1. La3TiSb5 (space group P6_3/mcm), Hf_Ti, 1 in 4: r2SCAN meta-GGA lattice constant a 9.621 Å, lattice constant c 6.352 Å, mean distance from the doped site to its 8 nearest neighbours 2.994 Å, change in volume per atom 0.643 %
2. Na2CO3 (space group P63/mmc): evGW0@PBEsol computed band gap 6.42 eV
3. TaNbVN3 (space group P3m1): r2SCAN meta-GGA formation energy -1.32 eV/atom
4. Ba4PdCuZn2 (space group P-6m2), (11-20) facet, 4.5 Å film: r2SCAN meta-GGA (remark: doubtful) density of states within about 0.2 eV of the Fermi level 0.795 states/eV per atom
5. AlB2-type yttrium diboride (space group P6/mmm), O_B, 1 in 16: r2SCAN meta-GGA substitution energy -2.15 eV
6. InGa6P3As4 (space group R3m), neutral P_Ga (site 4 of 6), 42-atom cell: HSE06 hybrid DFT computed gap between filled and empty levels 0.461 eV, net spin moment of the cell 0.000 μB, largest spin moment on one atom 0.000 μB
7. InGaAs2, (110) thin film, about 8 Å thick, with P for the outermost As: MS0 electron affinity 3.93 eV
8. TiPdTe4 (space group P-3m1), neutral Ti_Pd, 24-atom cell: r²SCAN+rVV10 density of states within about 0.4 eV of the Fermi level 0.579 states/eV per atom
9. WSTe, neutral V_Te in a sheet, 48-atom cell: HISS computed widest gap near the Fermi level 1.528 eV, computed gap between filled and empty levels 1.528 eV
10. Ba3Pb5 (space group Cmcm), (110) facet, 14.0 Å film: r2SCAN meta-GGA mean distance to the nearest neighbour 3.307 Å, distance between the film's outermost nuclei 13.90 Å, shortest distance between two atoms 3.075 Å
11. CuInGa3 (space group P2_1/m), (010) facet, 7.8 Å film: r2SCAN meta-GGA density of states within about 0.2 eV of the Fermi level 0.356 states/eV per atom
12. chromium dinitride (CrN2) (space group P6_3/mmc), neutral O_i, 54-atom cell, N-rich: r²SCAN+rVV10 (remark: doubtful: it includes the strain energy of another functional's geometry) formation energy 5.43 eV